DFT results

| crystal | symmetry | case | functional | computed smallest direct gap [eV] |
|---|---|---|---|---|
| CsGaS₂-mC16(001) surface | C2/c | t_film = 16.6 Å | HSE06@PBE | 3.695 |